Calculated properties

According to HSE06, La on In's site in InAl3As4 (space group P-43m) (an ordered alloy) has a stable dopant charge state q (the only one) of 0.00 e.